Compound; Symmetry; Case; measured; Method; Remark; Result
CuLiTi₄; Cmmm, no. 65; -; -; DFT-r2SCAN; -; volume 15.7 Å³ per atom
ZrSn2S3Se3; P3m1; -; -; rVV10; -; calculated band gap 0.37 eV
LaSrSi₂; Pmc2₁, no. 26; -; -; DFT-r2SCAN; -; "electron-phonon coupling constant λ 0.628; electrons' mean free path at 300 K 2.011 nm"
Al₄GaN₂P₃; I4̄m2, no. 119; +1.6% biaxial strain in the (001) plane, other dimensions held; -; DFT-r2SCAN; without LO-TO splitting; top optical phonon 593 cm⁻¹
Mg₃BeS₂Te₂; R3m, no. 160; -; -; PET-OMat-S (machine-learned potential); -; bulk modulus 46 GPa
CdScCsBr₆; P312, no. 149; -; -; DFT-HSE06; doubtful; hole mass (harmonic mean over directions) 4.577 m_e
YCuSrS₃; Cmcm, no. 63; -; -; MACE-MPA-0 (machine-learned potential); -; volume 21.9 Å³ per atom
K2MgSnS4; I-42m; -; -; MACE-MPA-0 (machine-learned potential); -; energy of formation -1.03 eV per atom
α-tin monosulfide; -; +3% biaxial strain in the (100) plane; -; DFT-PBEsol; doubtful: it relaxed to a cell whose proportions differ from the given one's by over 8%; "energy relative to the unstrained cell 10.04 meV/atom; mean in-plane stress, positive in tension 2.246 GPa"
magnesium boron nitride; P4/mmm, no. 123; -3% biaxial strain in the (001) plane; Mg3BN3 (tetragonal, high-pressure phase): density 2.75 g/cm³; DFT-r2SCAN; -; "lattice constant a 2.985 Å; lattice constant c 7.935 Å; density 2.954 g/cm³; mean distance to the nearest neighbour 1.748 Å; shortest distance from N to its first shell of neighbours 1.337 Å; longest distance from N to its first shell of neighbours 2.110 Å"
Cu₂TeS; Cmc2₁, no. 36; on the lattice of Ag2TeS; -; DFT-PBEsol; "doubtful: a control may not isolate what it is meant to, or may not be quite as described; without LO-TO splitting"; top optical phonon 298 cm⁻¹
ZnAgAu₂; P4/mmm, no. 123; at 12 GPa; -; DFT-r2SCAN; without LO-TO splitting; top optical phonon 203 cm⁻¹